[OFR2] monoclinic Co5Cu (Pm): net magnetic moment = 1.39 μB per atom
[PBEsol] orthorhombic Pd5Ni4 (Immm), (001) surface, film 10.8 angstroms in thickness: net magnetic moment = 0.53 μB per atom
[HSE12s] monoclinic FeCo3Ni2 (C2/m), (110) surface, film 9.6 angstroms in thickness (remark: doubtful: the run may have ended in a false, metastable or unconverged electronic or spin state): net magnetic moment = 1.91 μB per atom
[r2SCAN] VMn5Ga4 (P4/mmm), (110) surface, 8.0 Å film (remark: doubtful): net magnetic moment = 1.32 μB per atom
[r2SCAN] rhombohedral NaCrSe2 (R3m), (11-20) surface, film 5.6 angstroms in thickness: net magnetic moment = 0.75 μB per atom
[PBEsol+SOC] tetragonal KCeSe4 (P4/nbm), (100) surface, film 6.3 angstroms in thickness: net magnetic moment = 0.16 μB per atom
[HSE03] tetragonal TaMnPt2 (I4/mmm), (100) surface, film 3.9 angstroms in thickness: net magnetic moment = 1.15 μB per atom
[r2SCAN] orthorhombic MnV5Co8Ga2 (Amm2): net magnetic moment = 0.87 μB per atom
[r2SCAN] trigonal Rh5Co (P-3m1): net magnetic moment = 0.48 μB per atom
[AM05] monoclinic NbVAu10 (C2/m) (remark: not the ground state; doubtful: the run may have ended in a false, metastable or unconverged electronic or spin state): net magnetic moment = 0.23 μB per atom
[HSE06] orthorhombic EuI2 (Pnma), (001) surface, film 8.2 angstroms in thickness: net magnetic moment = 2.33 μB per atom
[r2SCAN+rVV10] rhombohedral FeNiTi2O6 (R3): net magnetic moment = 0.60 μB per atom
[r2SCAN] tetragonal ordered Zr0.5Ti0.5Fe (P4/mmm), (110) surface, film 10.7 angstroms in thickness (remark: doubtful): net magnetic moment = 0.37 μB per atom
[r2SCAN] orthorhombic Rh6NiPt (Cmmm) (remark: doubtful): net magnetic moment = 0.31 μB per atom
[r2SCAN] tetragonal CoNiCu3 (I4mm), (110) surface, film 7.0 angstroms in thickness: net magnetic moment = 0.52 μB per atom
[PBEsol] cubic TiTaFeCo (F-43m), (110) surface, film 4.2 angstroms in thickness: net magnetic moment = 0.00 μB per atom
[PBEsol] tetragonal SmPtSi (I41md): net magnetic moment = 1.89 μB per atom
[PBEsol+SOC] Ta2VO6 (C2/m): net magnetic moment = 0.33 μB per atom
[PBEsol] tetragonal MoMn2Ga (P4/mmm), (110) surface, film 8.4 angstroms in thickness (remark: doubtful): net magnetic moment = 0.66 μB per atom
[TM] VSnS4 (Imma), (110) surface, 9.8 Å film (remark: doubtful): net magnetic moment = 0.13 μB per atom
[HSE12s] orthorhombic CrAlSe3 (Cmc21): net magnetic moment = 0.60 μB per atom
[HSE06] rhombohedral Eu2PI (R-3m), (11-20) surface, film 8.5 angstroms in thickness: net magnetic moment = 3.50 μB per atom
[r2SCAN] orthorhombic Ti2VO6 (Pnnm), (010) surface, film 9.9 angstroms in thickness: net magnetic moment = 0.11 μB per atom
[r2SCAN] Hf3MnIr2 (P4/mmm), (110) surface, 6.9 Å film: net magnetic moment = 0.42 μB per atom